Computed values

When vacancy-mediated migration of Ga in Al (aluminum) (Fm3̄m) (on Al's site, paired with a vacancy of Al) is calculated with r²SCAN, the magnetic moment of Ga (in the lowest state) is 0 μB, the relaxation volume (in the lowest state) is -3.5 Å³ and the shortest Ga-Al distance (in the lowest state) is 2.79 Å. When vacancy-mediated migration of Ga in V₂AlC (vanadium aluminum carbide) (P6₃/mmc) (on Al's site, paired with a vacancy of Al) is calculated with r²SCAN, the magnetic moment of Ga (in the lowest state) is 0 μB, the relaxation volume (in the lowest state) is -1.5 Å³, the shortest Ga-V distance (in the lowest state) is 2.67 Å and the shortest Ga-Al distance (in the lowest state) is 2.80 Å.